Compound & Case & Functional & Remark & Result \\
\hline
pristine TiN(100) & reaction C5H4N* + H2O → pyridine + OH* at a full inhibitor layer of pyridine (bound by pyridine → C5H4N* + ½ H2; 4.5 per nm²), cell footprint 1.78 nm² & RPBE//r2SCAN+rVV10 & r2SCAN+rVV10 missed its lab check on layers' densities and losses & surface reaction barrier starting from the adsorbed state 0.24 eV; E$_{TS}$ − E(separated reactants) 0.17 eV; ΔE$_r$ for forming the adsorbed products from the non-interacting reactants -0.95 eV; ΔE$_r$ for non-interacting reactants going to non-interacting products -1.69 eV; desorption energy E$_{des}$ of the gas-phase product -0.74 eV \\
hydroxylated α-cristobalite SiO$_2$(101) with 4.9 single silanols per nm² & reaction O-Hf(NEtMe)3* + MeOH → O-Hf(NEtMe)2(OMe)* + HNEtMe (co-reactant's ligand exchange; following O-H* + Hf(NEtMe)4 → O-Hf(NEtMe)3* + HNEtMe; the grafted Hf is bonded to one O and one OH of the surface), cell cross-section 1.63 nm² parallel to the surface & r2SCAN+rVV10 & this method missed its lab check on barriers; a barrierless path may exist & barrier height referenced to the adsorbed state 0.22 eV; saddle-point energy relative to the separated reactants -0.69 eV; ΔE‡_rev (adsorbed products) 0.38 eV; energetic span of the reaction path, desorption included (largest rise from any state to a later one) 0.73 eV \\
unpassivated, adsorbate-free Si(001) surface, 2×1 & reaction GeH3CH3(g) → GeH2CH3* + H* (dissociative adsorption) at neighbouring atoms of two dimers in one row (bare Si and bare Si), cell cross-section 2.36 nm² parallel to the surface & r2SCAN+rVV10 & this method missed its lab check on barriers & barrier height referenced to the adsorbed state 0.41 eV; saddle-point energy relative to the separated reactants -0.23 eV \\
clean Ge$_{0.875}$Sn$_{0.125}$(001)-(2×1), coherently strained to the Ge lattice constant (−1.9%) & reaction SiH4(g) → SiH3* + H* (dissociative adsorption) at the two atoms of one dimer (bare Ge and bare Ge), cell cross-section 2.56 nm² parallel to the surface & r2SCAN+rVV10 & this method missed its lab check on barriers; one random arrangement of the alloy & barrier height referenced to the adsorbed state 0.56 eV; saddle-point energy relative to the separated reactants 0.20 eV; reverse barrier height E$_b$,rev 1.72 eV; overall kinetic barrier (largest cumulative energy climb between any state and a later one) 0.56 eV \\
clean Si0.5Ge0.5(001)-2×1, strained to the lattice of Si (−2.0%) & reaction BH3(g) → BH2* + H* (dissociative adsorption) at the two atoms of one dimer (bare Ge and bare Ge), 2.36 nm² cell & RPBE//r2SCAN+rVV10 & r2SCAN+rVV10 missed its lab check on barriers; one random arrangement of the alloy & barrier height referenced to the adsorbed state 0.20 eV; saddle-point energy relative to the separated reactants -0.66 eV; reverse barrier height E$_b$,rev 0.12 eV \\
a-Al$_2$O$_3$ (7.2 OH/nm²) & reaction O-H* + PH3 → O-PH2* + H2, cell footprint 1.11 nm² & HSE06-D3(BJ)//r2SCAN+rVV10 & r2SCAN+rVV10 missed its lab check on barriers; includes a surface proton's move; one patch of a glass that a learned potential made; other bonds change too; the slab has a lower form & surface reaction barrier starting from the adsorbed state 2.46 eV \\
unpassivated clean AlN(10-10) surface & reaction AlCl3(g) → AlCl2* + Cl* (dissociative adsorption; AlCl2 goes to the N atom and Cl to the Al atom) at two bonded surface atoms (bare Al and bare N), cell cross-section 1.23 nm² parallel to the surface & r2SCAN+rVV10 & this method missed its lab check on barriers & barrier height referenced to the adsorbed state 0.24 eV; saddle-point energy relative to the separated reactants -4.03 eV; reverse barrier height E$_b$,rev 0.35 eV \\
otherwise H-covered Ge(001)-2×1 & reaction SiCl4(g) → SiCl3* + Cl* (dissociative adsorption) at the two atoms of one dimer (bare Ge and bare Ge), 2.56 nm² cell & rev-vdW-DF2//r2SCAN+rVV10 & r2SCAN+rVV10 missed its lab check on barriers & barrier height referenced to the adsorbed state 0.51 eV; saddle-point energy relative to the separated reactants 0.11 eV; reverse barrier height E$_b$,rev 1.60 eV; overall kinetic barrier (largest cumulative energy climb between any state and a later one) 0.51 eV \\
bare a-HfO$_2$ & etch step CF3I(g) → CF3 (on 1 Hf and 1 O) + I (on 1 Hf) (CF3I breaking its C-I bond), simulation cell with a 1.19 nm² cross-section parallel to the surface & ωB97M-V//r2SCAN+rVV10 & not checked against measurements; one patch of a glass that a learned potential made & E(TS) − E(adsorbed state) 2.10 eV; transition-state energy vs. reactants at infinite separation 1.18 eV; transition-state energy relative to the final state, E$_{TS}$ − E$_{FS}$ 3.47 eV \\
clean Mo(110) & reaction phenol → OPh* + H* (by O-H scission), cell footprint 1.12 nm² & optB88-vdW//r2SCAN+rVV10 & r2SCAN+rVV10 missed its lab check on barriers & surface reaction barrier starting from the adsorbed state 0.35 eV; E$_{TS}$ − E(separated reactants) -2.12 eV \\
fluorinated wurtzite ZnO(10-10), with 11.9 F per nm² & ligand transfer F* + Sn(acac)2 → acac* + SnF(acac), which hands acac to a top Zn atom (originally bonded to 4 F and 1 O), 1.34 nm² cell & HSE06-D3(BJ)//r2SCAN+rVV10 & r2SCAN+rVV10 missed its lab check on barriers; a higher saddle may lie on the way; a lower path may exist; the barrier may be largely the molecule's release from another site; the saddle may be that of another motion; the surface is metastable, as it has a lower form & E(TS) − E(adsorbed state) 0.61 eV; transition-state energy vs. reactants at infinite separation -0.99 eV; barrier for the reverse step, starting from the adsorbed products 1.12 eV \\
bare Cu(111) & reaction EtSH → SEt* + H* (by S-H scission; EtSH = ethanethiol), 0.88 nm² cell & RPBE//r2SCAN+rVV10 & r2SCAN+rVV10 missed its lab check on barriers & surface reaction barrier starting from the adsorbed state 0.58 eV; E$_{TS}$ − E(separated reactants) 0.65 eV \\